Simulation summary

r2SCAN+rVV10 on rev-vdW-DF2 geometries run on bare Cu(111), ordered monolayer of the phosphonic acid C18H39O3P (R-PO(OH)2 → RPO3* + H2, R = octadecyl), 3.64 molecules per nm², 1 per cell (remark: not checked against measurements) finished: ΔE_rxn per molecule (vs uncoated surface + gas, negative if favourable) = -2.03 eV, Φ_bare = 4.95 eV